single layer of SnS-type SnTe, at +1% biaxial strain, uniform polarization reversal at fixed lattice, s is the path length over all atoms
functional: r2SCAN+rVV10
remark: not checked against measurements
polar displacement of the metals along the armchair axis at s = 0.06 Å: 0.24 Å
polar displacement of the metals along the armchair axis at s = 0.15 Å: 0.18 Å
polar displacement of the metals along the armchair axis at s = 0.22 Å: 0.13 Å
polar displacement of the metals along the armchair axis at s = 0.31 Å: 0.05 Å
polar displacement of the metals along the armchair axis at s = 0.37 Å: 0.00 Å